Computed values

According to r2SCAN+rVV10, C24H42As2Cl2Pd (space group P-1) has a mean atomic volume of 9 Å³/atom.

At the r2SCAN level, Cr2ZrCP (space group Cmcm) shows a mean atomic volume of 13 Å³/atom.

At the r2SCAN level, CuIr4Ti5 (space group P4/mmm) shows a mean atomic volume of 15 Å³/atom.

At the r2SCAN+rVV10 level, Cs3Na2PuCl9 (space group P-3m1) shows a mean atomic volume of 31 Å³/atom.

At the r2SCAN+rVV10 level, OsLiCsCl6 (space group P312) shows a mean atomic volume of 30 Å³/atom.

At the r2SCAN level, Ca3F7 (space group C2/m) shows a mean atomic volume of 13 Å³/atom.

At the r2SCAN level, AlIr4Sc2Si3 (space group P-4m2) shows a mean atomic volume of 16 Å³/atom.

At the r2SCAN+rVV10 level, HgZnSn2Sb4 (space group I-4) shows a mean atomic volume of 33 Å³/atom.

According to r2SCAN+rVV10, Sn3Tl2I8 (space group C2/m) has a mean atomic volume of 44 Å³/atom.

At the r2SCAN level, Sn3Rh7B2 (space group Cmmm) shows a mean atomic volume of 14 Å³/atom.

At the r2SCAN+rVV10 level, NiY10Sb5 (space group Pmc21) shows a mean atomic volume of 27 Å³/atom.

At the r2SCAN level, RuCu2BiO6 (space group C2/c) shows a mean atomic volume of 13 Å³/atom.

At the r2SCAN level, Zn2Pt2Y (space group P21/m) shows a mean atomic volume of 18 Å³/atom.

According to r2SCAN+U, CuMn3P4O16 (space group Pm) has a mean atomic volume of 11 Å³/atom.

According to r2SCAN, CaBi(BF4)F6 (space group P21/c) has a mean atomic volume of 14 Å³/atom.

At the r2SCAN level, BaMg11Ag (space group C2/m) shows a mean atomic volume of 25 Å³/atom.

At the r2SCAN level, SrCoPdAs2 (space group I-4m2) shows a mean atomic volume of 20 Å³/atom.

At the r2SCAN level, MoPd2Zn (space group P4/mmm) shows a mean atomic volume of 14 Å³/atom.

At the r2SCAN level, AlPd3 (space group I4/mcm) shows a mean atomic volume of 15 Å³/atom.

At the r2SCAN level, Be22Mo (space group Fd-3m) shows a mean atomic volume of 8 Å³/atom.

At the r2SCAN+U level, AlMn3KO8 (space group Cm) shows a mean atomic volume of 10 Å³/atom.

According to r2SCAN, Ca2Ir2Ga3Al (space group Cm) has a mean atomic volume of 20 Å³/atom.

According to r2SCAN, Ca2Sr4Ba3 (space group C2/m) has a mean atomic volume of 57 Å³/atom.

According to r2SCAN, SrRh2Se4O12 (space group P2/m) has a mean atomic volume of 14 Å³/atom.

At the r2SCAN+rVV10 level, LaH2I3 (space group C2/m) shows a mean atomic volume of 37 Å³/atom.

According to r2SCAN, AlSc4N2S (space group P-6m2) has a mean atomic volume of 15 Å³/atom.

According to r2SCAN, ZrNbGeC (space group P-3m1) has a mean atomic volume of 15 Å³/atom.

According to r2SCAN+rVV10, AmRbTe4 (space group P4/nbm) has a mean atomic volume of 36 Å³/atom.

According to r2SCAN+rVV10, KTlTcCl6 (space group P-31c) has a mean atomic volume of 30 Å³/atom.

At the r2SCAN+rVV10 level, Cu2TlBrCl2 (space group P21/m) shows a mean atomic volume of 23 Å³/atom.

According to r2SCAN, GaRuNiMn (space group F-43m) has a mean atomic volume of 13 Å³/atom.

At the r2SCAN level, RhCr3As4 (space group P2/m) shows a mean atomic volume of 17 Å³/atom.